Computed values

Formula  Space group  Case  Functional  Remark  Result
α-cristobalite SiO2 cut along the (101) plane and hydroxylated to 4.9 Q³ Si–OH groups per nm²  -  etch step (*O)SiCl3 + HCl(g) + H2O(g) → *OH + H2O(g) + SiCl4(g) (HCl breaking the last Si-O back bond, with H2O as the proton's relay; once the site has reacted with 2 HCl), periodic slab with a lateral area of 1.63 nm²  RPBE//r2SCAN+rVV10  not checked against measurements  reaction energy (from the separated reactants to the separated products) -0.20 eV; reaction energy (from the separated reactants to the separated products, at the best site found) -0.27 eV; reaction energy (from the separated reactants to the adsorbed products, before desorption) -0.32 eV; desorption energy of both gaseous products 0.12 eV
monoclinic ZrO2  P21/c  Ca on Zr's site next to a vacancy of O, charge -1, spin 1/2, on the O site with 3 Zr at a mean 2.09 Å, about C1 symmetry, nucleus: O with 3 Zr at 2.09 to 2.26 Å and 1 Ca at 2.34 Å, 4.54 Å from the atom with the most spin  HSE06 hybrid DFT  -  isotropic ¹⁷O hyperfine coupling a -4.42 MHz; axial ¹⁷O hyperfine coupling b (A∥ = a + 2b) -2.97 MHz; quadrupole coupling eQVzz/h of ¹⁷O 1.85 MHz; field-gradient asymmetry η 0.12; net spin on the atom (in its Voronoi cell) 0.036 electrons; net s spin on the atom (in its PAW sphere) 0.001 electrons
WSe2  -  recoiling Se atom, 2H polytype, bonded to 3 W, 150-atom cell at 0 K, at r2SCAN+rVV10's lattice, kicked along [0.7 0.3 -1 0.48], 31° from pointing at a bonded neighbour, on a line that passes 0.9 Å from the Se atom 4.6 Å ahead  r2SCAN molecular dynamics  not checked against measurements; from the kinematics of one head-on collision with a free atom  minimum Xe ion energy to give the threshold recoil (for any lasting damage) 68.8 eV; minimum electron energy to give the threshold recoil (for any lasting damage) 1110 keV
amorphous In-Ga mixed oxide with a molar In-to-Ga ratio of 1:1  -  In atom (bonded to 6 O; to 5 O without the defect; 2.61 Å from the defect) at interstitial H (charge -1; as a hydroxyl; nearest metals Ga at 2.6 Å, In at 2.6 Å, In at 2.6 Å, Ga at 3.1 Å and In at 3.2 Å)  r2SCAN meta-GGA  not checked against measurements; a learned potential made the glass; it may ionize in a larger cell; metals trap two of the electrons, and in HSE06 such forms are almost never as stable as charge +1; includes a lasting rearrangement of the glass; without the cell's charged background, about 0.2 eV higher per unit of positive charge; with the core hole its sign may differ  initial-state In 1s binding-energy shift (relative to its element's mean in the defect-free film) -0.42 eV; initial-state In 1s binding-energy shift (relative to the same atom without the defect) -0.01 eV
hydroxylated (111) surface of bixbyite-type In2O3, bearing 3.4 bridging OH groups per square nanometre  -  reaction O-H* + In(EtCp) → O-In* + EtCpH (first ligand exchange), 1.78 nm² slab cell  r2SCAN+rVV10  -  zero-point correction to the activation barrier (from the adsorbed state) -0.10 eV; zero-point correction to the transition-state energy (relative to the separated reactants) -0.11 eV; zero-point correction to the reaction energy (from the separated reactants to the separated products) -0.01 eV
Au (gold)  Fm-3m  Ru solute substituting for Au at the 60° dislocation with Burgers vector 1/2⟨110⟩, 1/2⟨110⟩(111) slip system, dislocation line along ⟨110⟩, one defect every 8.7 Å along the dislocation  DFT (PBEsol)  -  distance from Ru to its nearest atom (in the bulk) 2.84 Å; Löwdin charge of Ru (in the bulk) -0.23 e
amorphous In-Zn mixed oxide with a molar In-to-Zn ratio of 5:1  -  O atom (bonded to 2 In and 1 Zn; 2.73 Å from the defect) at interstitial H (charge +1; as a hydroxyl; nearest metals Zn at 2.5 Å, In at 2.6 Å, In at 2.6 Å, In at 3.0 Å and Zn at 3.2 Å)  r2SCAN meta-GGA  not checked against measurements; a learned potential made the glass; without the cell's charged background, about 0.2 eV higher per unit of positive charge; with the core hole its sign may differ  initial-state O 1s binding-energy shift (relative to its element's mean in the defect-free film) -0.48 eV; initial-state O 1s binding-energy shift (relative to the same atom without the defect) 0.18 eV
reaction Rh(EtCp)(chd)* + O* → Rh(chd)* + cyclo[C(CH2CH3)(O)CHCHCHCH]* on Rh(211) precovered with 7.9 O per nm²  -  1.78 nm² cell, chd: 1,3-cyclohexadiene  r2SCAN+rVV10//rev-vdW-DF2  the same calculation in rev-vdW-DF2 missed its lab check on clean surfaces' barriers; the surface itself rearranges; the layer rearranges into a higher form than its reference, and a lower one may exist; DFT didn't follow the whole path; the slab's lower magnetic state isn't used; the clean surface's cell may differ in width; the clean surface's value is doubtful; it binds differently on the clean surface  energy of the transition state less that on the clean surface, both relative to the gas 2.09 eV
product complex of the vapor-phase ligand redistribution MoCl5 + Al(C2H5)3 → Mo(C2H5)Cl4 + Al(C2H5)2Cl  -  doublet spin state  ωB97X-D3(BJ)  -  Mo-Cl distance (bond that the reaction breaks) 2.59 Å; Mo-Cl Mayer bond order (bond that the reaction breaks) 0.56; Al-C distance (bond that the reaction breaks) 3.47 Å; Al-C Mayer bond order (bond that the reaction breaks) 0.00; Mo-C distance (bond that the reaction forms) 2.10 Å; Mo-C Mayer bond order (bond that the reaction forms) 1.09
I loss from AlI3* to give AlI2* and I* on the Al-terminated (110) facet of Al3Ta already carrying 17.9 Ta adatoms per nm²  -  simulation cell of 1.4 nm² in the surface plane  r2SCAN+rVV10//rev-vdW-DF2  the same calculation in rev-vdW-DF2 missed its lab check on clean surfaces' barriers; further bonds break past the saddle  energy of the transition state relative to the gas-phase reactant -4.74 eV; energy of the transition state less that on the clean surface, both relative to the gas -2.35 eV
one additional B atom incorporated in an amorphous Ru50Ta50 matrix  -  mean value for the set of cells  r2SCAN on a learned potential's geometries  a learned potential made the glass; too high, as those sites weren't relaxed in DFT  median energy of its other sites above the most stable 1.61 eV
θ-aluminum(III) oxide  -  zirconium interstitial migration, path: the lowest for long-range travel along one line, charge +2  r2SCAN meta-GGA  a rival form or path lies close; not checked against measurements  migration volume (positive if pressure raises the barrier) -2.1 Å³; slope of the migration barrier with tensile biaxial strain in the (001) plane 203 meV/%; slope of the migration barrier with tensile strain under uniaxial stress along [100] 33 meV/%
W2C (tungsten hemicarbide)  P-31m  niobium interstitial (Nb_i)  r2SCAN meta-GGA  not checked against measurements; it pushes an atom of W off its site  solution energy (against bulk Nb) 5.30 eV
dissociation of adsorbed CH3N into adsorbed CH2N and H on Pt(111)  -  -  RPBE//rev-vdW-DF2  not checked against measurements  reaction energy (each species adsorbed separately) 0.44 eV
amorphous Ga-Zn mixed oxide with a molar Ga-to-Zn ratio of 5:1  -  O atom (neighbours Ga at 1.85 Å (which has 4 O), Ga at 1.92 Å (4 O), Ga at 1.97 Å (4 O); 1.42 Å from the defect) at an O vacancy (charge +2; the missing O was bonded to 3 Ga; nearest metals Ga at 2.0 Å, Ga at 2.2 Å, Ga at 2.2 Å, Ga at 3.1 Å and Ga at 3.6 Å)  r2SCAN ΔSCF  not checked against measurements; a learned potential made the glass; without the cell's charged background, about 0.2 eV higher per unit of positive charge  core-level O 1s binding-energy shift (relative to its element's mean in the defect-free film) 0.83 eV
sublimation Zr2(C8H20N2Si)4(s) → Zr2(C8H20N2Si)4(g) (C8H20N2Si has SMILES CC(C)[N-][Si](C)(C)[N-]C(C)C)  -  molecular solid, space group: P21/c, formula units per primitive cell: 4  r2SCAN+rVV10//rev-vdW-DF2  the same calculation in rev-vdW-DF2 missed its lab check on differences between like compounds  static sublimation energy (no vibrations) 194.9 kJ/mol; sublimation enthalpy at 298 K (estimated as the static energy minus 2RT) 189.9 kJ/mol
Ga_Sn + V_S complex in suspended monolayer 1T-SnS2  -  -  HSE06 hybrid DFT  a lower bound, as the guest's own compounds aren't counted; not checked against measurements  formation energy when neutral (Sn-rich, with Ga from solid Ga) 0.54 eV; formation energy when neutral (S-rich, with Ga from solid Ga) -0.14 eV
baddeleyite-type hafnium(IV) oxide  -  magnesium substitutional on hafnium (Mg_Hf), orientation-averaged, 1E20 defects/cm3, defect charge +1 e, 1 unpaired e⁻, free-carrier scattering not included  HSE06 (partly with r2SCAN force constants) + T-matrix and Boltzmann transport  the same calculation in r2SCAN missed its lab check on dopants that give free carriers; the defect's scattering is probably a little low; leaves out scattering by the defect's spin or reorientation; the host's anharmonic force constants fit less well than usual  lattice thermal conductivity at 300 K (free paths limited by boundaries to 20 nm) 4.27 W/(m K); lattice thermal conductivity at 300 K (free paths limited by boundaries to 100 nm) 6.00 W/(m K); lattice thermal conductivity at 300 K (free paths limited by boundaries to 1000 nm) 8.07 W/(m K)
h-boron nitride  -  oxygen–vacancy defect pair (O_N–V_B), at the measured lattice, charge -1, C2v symmetry, atom: the defect's O, with 2 B as neighbours  r2SCAN meta-GGA  -  single-atom (Einstein) wavenumber (stiffest axis, with all other atoms held) 985 cm-1; single-atom (Einstein) wavenumber (middle axis, with all other atoms held) 689 cm-1; single-atom (Einstein) wavenumber (softest axis, with all other atoms held) 272 cm-1
an N vacancy with added O near the interface of SiO2 on the polar faces of Al0.25Ga0.75N  -  1.3 Å into the Al0.25Ga0.75N from interface 1, the metal face, (0001), of Al0.25Ga0.75N against SiO2  HSE06 hybrid DFT  one site in one model  net spin moment (charge state -1) 0.00 μB; length of the O atom's shortest bond, to Al (charge state -1) 1.853 Å; intrinsic atomic orbital (IAO) charge of the O atom (charge state -1) -0.78 e
TiC (titanium(IV) carbide)  Fm-3m  sodium substitutional on titanium (Na_Ti)  optB86b-vdW on r2SCAN geometries  not checked against measurements  solution energy (against bulk Na and bulk Ti) 7.72 eV
the reaction CH3CH2I* → C2H5* + I* on Ru(0001) precovered with 4.9 I per nm²  -  1.02 nm² cell  harmonic transition-state theory on rev-vdW-DF2  this method missed its lab check on clean surfaces' barriers; further bonds break past the saddle  log10 of the forward rate constant in s⁻¹ (200 °C) 10.9; log10 of the forward rate constant in s⁻¹ (300 °C) 11.2; log10 of the forward rate constant in s⁻¹ (400 °C) 11.4; log10 of the backward rate constant in s⁻¹ (300 °C, per site at unit coverages) 6.3
amorphous In-Ga mixed oxide with a molar In-to-Ga ratio of 1:5  -  O atom (bonded to 1 In and 2 Ga at 1.91 to 2.13 Å), no defects, quench #8  r2SCAN meta-GGA  such values missed their lab check; a learned potential made the glass  quadrupole coupling C_Q of ¹⁷O 6.76 MHz; field-gradient asymmetry η 0.25
α-quartz GeO2  P3121  Mg on Ge's site, in its lowest form at each charge  DD-r2SCAN  not checked against measurements  transition level above valence band (-1/-2) 4.21 eV; pressure coefficient of the transition level's height above the valence band (-1/-2) -23 meV/GPa; pressure coefficient of the transition level's depth below the conduction band (-1/-2) 70 meV/GPa
gas-phase dissociation NbPhF4⁺ → NbPhF3 + F⁺  -  -  ωB97M-V//ωB97X-D3(BJ)  not checked against measurements  dissociation energy at 0 K 13.53 eV
additional titanium atom in the amorphous SiO2 matrix  -  Fermi energy at midgap  r2SCAN+rVV10 on r2SCAN geometries  not checked against measurements; a learned potential made the glass  most stable charge state 1 e
clean Si(001)-2×1, strained by −1.5% in its plane  -  neutral Te atom on Si's site, 2.29 nm² cell  r2SCAN+rVV10  this method missed its lab check; includes a rearrangement of the surface; may include the trapping of the dopant's carrier  segregation energy from the ninth atomic layer to the top atomic layer (negative if favourable) -3.55 eV; segregation energy from the ninth atomic layer to the third atomic layer (under a dimer row) (negative if favourable) -1.01 eV; segregation energy from the ninth atomic layer to the fourth atomic layer (under a dimer row) (negative if favourable) -1.40 eV
ferroelectric lithium metaniobate  -  bromine substitutional on oxygen (Br_O)  DD-RSH-CAM  -  distance from the Br atom to its nearest neighbour, O (charge +7) 1.63 Å; displacement of the Br atom from the lattice site (charge +7) 2.09 Å; distance from the Br atom to its nearest neighbour, O (charge +5) 1.69 Å; displacement of the Br atom from the lattice site (charge +5) 1.56 Å; distance from the Br atom to its nearest neighbour, Li (charge +1) 2.29 Å; displacement of the Br atom from the lattice site (charge +1) 0.41 Å
substitutional Cl at the O site in amorphous InGaZnO4 quenched at 270 K/ps  -  O site with bonds of 1.87 Å to Ga, 2.03 and 2.05 Å to Zn and 2.26 Å to In before substitution  r2SCAN meta-GGA  a learned potential made the glass; not checked against measurements; one site in one model; one of its charges may have a lower form; includes a lasting rearrangement of the glass; in a larger cell the conduction band may take its electrons  transition level below conduction band (+1/-1) -0.59 eV
cyclo[CCHCHCHCH] adsorbate on the Al/Cu-terminated (101) surface of the θ phase of CuAl2  -  -  optB88-vdW//rev-vdW-DF2  the same calculation in rev-vdW-DF2 missed its lab check  formation energy (against CH4(g) and H2(g)) 5.65 eV
β-gallium sesquioxide  C2/m  calcium–titanium defect pair (Ca_Ga–Ti_Ga), charge +1, spin 1/2, on the Ga site with 6 O at a mean 2.00 Å and the Ga site with 6 O at a mean 2.00 Å, about C1 symmetry, nucleus: Ga with 6 O at 1.93 to 2.07 Å, 2.07 Å from the atom with the most spin  PBEsol on HSE06 geometries  the isotropic part lacks core polarization  isotropic ⁶⁹Ga hyperfine coupling a -37.2 MHz; axial ⁶⁹Ga hyperfine coupling b (A∥ = a + 2b) -0.33 MHz
amorphous In-Ga mixed oxide with a molar In-to-Ga ratio of 2:1  -  O atom (neighbours Ga at 1.84 Å (which has 4 O), In at 2.08 Å (5 O), In at 2.19 Å (5 O); 2.13 Å from the defect) at an O vacancy (charge +2; the missing O was bonded to 2 In and 1 Ga; nearest metals Ga at 2.0 Å, In at 2.3 Å, In at 2.6 Å, Ga at 2.9 Å and Ga at 3.7 Å)  HSE06 on r2SCAN geometries  such values missed their lab check; a learned potential made the glass  quadrupole coupling C_Q of ¹⁷O 6.35 MHz; field-gradient asymmetry η 0.10